DFT results

Compound, System, Theory, Result
B3 AlAs, "nearest-neighbor Te_As–H_i pair, C3v-symmetric defect, net charge 0", PBEsol at r2SCAN's lattice, "bond length H-Al (at the defect, 64-site cell, one k-point) 1.707 Å"
rhombohedral perovskite LaAlO3, "nearest-neighbor F_O–H_i pair, charge state 0, C1 symmetry", r²SCAN, "bond length H-Al (at the defect, 80-site cell, one k-point) 1.880 Å; bond length F-Al (at the defect, 80-site cell, one k-point) 1.886 Å; net spin moment 0 μB"